Simulation summary

[LAK on r2SCAN geometries] amorphous Ga-Zn-O with Ga:Zn = 5:1, Ga atom (bonded to 5 O; 4.00 Å from the defect) at interstitial H (charge +1; as a hydroxyl; nearest metals Ga at 2.4 Å, Ga at 2.4 Å, Ga at 2.8 Å, Ga at 3.0 Å and Ga at 3.1 Å) (remark: such values missed their lab check; a learned potential made the glass): ⁷¹Ga quadrupolar coupling constant C_Q = 5.9 MHz
[LAK on r2SCAN geometries] amorphous Ga-Zn oxide (Ga:Zn = 1:1), Ga atom (bonded to 4 O; 3.49 Å from the defect) at an O vacancy (charge +2; the missing O was bonded to 2 Ga and 1 Zn; nearest metals Ga at 2.7 Å, Ga at 3.2 Å, Ga at 3.3 Å, Zn at 3.4 Å and Ga at 3.5 Å) (remark: such values missed their lab check; a learned potential made the glass; includes a lasting rearrangement of the glass): ⁷¹Ga quadrupolar coupling constant C_Q = 12.3 MHz
[LAK on r2SCAN geometries] amorphous In-Ga-O with In:Ga = 1:5, Ga atom (bonded to 4 O; 3.48 Å from the defect) at interstitial H (charge -1; as H on metal; nearest metals Ga at 1.5 Å, Ga at 2.7 Å, Ga at 2.9 Å, In at 3.2 Å and Ga at 3.3 Å) (remark: such values missed their lab check; a learned potential made the glass; usually not the lowest form at this charge; includes a lasting rearrangement of the glass): ⁷¹Ga quadrupolar coupling constant C_Q = -11.3 MHz
[HSE06 on r2SCAN geometries] amorphous In-Ga-O with In:Ga = 1:2, Ga atom (bonded to 4 O; 3.61 Å from the defect) at interstitial H (charge -1; as H on metal; nearest metals Ga at 1.8 Å, In at 2.0 Å, In at 2.1 Å, Ga at 3.0 Å and Ga at 3.6 Å) (remark: such values missed their lab check; a learned potential made the glass; usually not the lowest form at this charge): ⁷¹Ga quadrupolar coupling constant C_Q = -16.7 MHz
[DFT (r2SCAN)] Ga₂O₃ with an amorphous structure, Ga atom (bonded to 5 O; 3.26 Å from the defect) at interstitial H (charge -1; as a hydroxyl; nearest metals Ga at 2.4 Å, Ga at 2.5 Å, Ga at 2.7 Å, Ga at 3.3 Å and Ga at 3.3 Å) (remark: such values missed their lab check; a learned potential made the glass; metals trap two of the electrons; includes a lasting rearrangement of the glass): ⁷¹Ga quadrupolar coupling constant C_Q = 11.3 MHz, electric-field-gradient (EFG) asymmetry η = 0.45